DFT results

formula  space group  system  functional  result  measured
orthorhombic B2NP  Pmm2  -  PBE+D3(BJ)  unit-cell parameter a 2.825 Å; b 6.743 Å; unit-cell parameter c 5.032 Å; density 2.308 g/cm3; mean nearest-neighbor separation 1.557 Å  -
orthorhombic Rb5FeO4  Pmn21  -  PBE+U  unit-cell parameter a 8.744 Å; b 7.437 Å; unit-cell parameter c 7.188 Å  -
monoclinic Zn2SO4  P2/c  +1.5% biaxial strain parallel to (001)  PBE+D3(BJ)  unit-cell parameter a 5.601 Å; b 4.469 Å; unit-cell parameter c 8.071 Å; density 3.744 g/cm3; mean nearest-neighbor separation 1.667 Å; distance from oxygen to the closest atom in its first coordination shell 1.477 Å  -
InAl5P6  Cm  -2% uniaxial strain along [010]  GGA-PBE  unit-cell parameter a 20.59 Å; b 3.859 Å; unit-cell parameter c 6.483 Å; density 2.808 g/cm3; mean nearest-neighbor separation 2.384 Å; distance from indium to the closest atom in its first coordination shell 2.511 Å  -
2H-molybdenum ditelluride  P63/mmc  -  r2SCAN+rVV10  unit-cell parameter a 3.546 Å; unit-cell parameter c 14.21 Å; density 7.538 g/cm3; mean nearest-neighbor separation 2.724 Å; distance from molybdenum to the closest atom in its first coordination shell 2.724 Å; maximum distance from Mo to its first-shell neighbors 2.724 Å  a = 3.522 Å (2H (α)), density = 7.7 g/cm³ (hexagonal, 298 K)
Ru4GeSi3  R3  +2% biaxial strain in the (0001) plane  GGA-PBEsol  unit-cell parameter a 6.790 Å; unit-cell parameter c 8.152 Å; density 8.589 g/cm3; mean nearest-neighbor separation 2.404 Å; distance from silicon to the closest atom in its first coordination shell 2.405 Å; maximum distance from Si to its first-shell neighbors 2.998 Å  -
SnSi5C6  R3  +1.6% biaxial strain in the (0001) plane  GGA-PBEsol  unit-cell parameter a 5.553 Å; unit-cell parameter c 15.47 Å; density 3.993 g/cm3; mean nearest-neighbor separation 1.921 Å; distance from tin to the closest atom in its first coordination shell 2.118 Å; maximum distance from Sn to its first-shell neighbors 2.140 Å  -
orthorhombic SnGe2SeTe2  Imm2  +1.2% biaxial strain parallel to (001)  GGA-PBE  unit-cell parameter a 4.266 Å; b 6.156 Å; unit-cell parameter c 13.16 Å; density 5.747 g/cm3; mean nearest-neighbor separation 2.839 Å; distance from germanium to the closest atom in its first coordination shell 2.830 Å  -